HISS run on N vacancy with added F near the Si3N4/Si(001) interface, 0.3 Å into the amorphous Si3N4 from interface 1 (remark: one site in one model; the carrier is trapped on other atoms nearby; the defect moves or rebonds away from this site; includes a wider rearrangement of the stack; not checked against measurements) finished: passivation reaction energy (negative if exothermic) exchanging atoms with F2 molecules (Fermi level at mid-gap of Si) = -6.31 eV, passivation reaction energy (negative if exothermic) from HF, releasing 1/2 H2 (Fermi level at mid-gap of Si) = -3.27 eV
HISS run on an O vacancy with added 2 F near the interface of amorphous SiO2 on amorphous InGaZnO4, 6.3 Å into the amorphous InGaZnO4 from interface 2 (remark: one site in one model; an unsure charge correction; a lower structure may be missing; its depth differs with its charge; not checked against measurements) finished: passivation reaction energy (negative if exothermic) exchanging atoms with F2 molecules (Fermi level at mid-gap of amorphous InGaZnO4) = -4.80 eV, passivation reaction energy (negative if exothermic) from 2 HF, releasing H2 (Fermi level at mid-gap of amorphous InGaZnO4) = 1.29 eV
HISS run on Ge dangling bond with three O back-bonds plus an added F atom near the interface between GeO2 and Ge(111), 5.9 Å into the amorphous GeO2 from interface 2 (remark: one site in one model; its depth differs with its charge; the site was built around H, so may be tight; a lower structure may be missing; not checked against measurements) finished: passivation reaction energy (negative if exothermic) exchanging atoms with F2 molecules (Fermi level at mid-gap of Ge) = -4.74 eV, passivation reaction energy (negative if exothermic) from HF, releasing 1/2 H2 (Fermi level at mid-gap of Ge) = -1.70 eV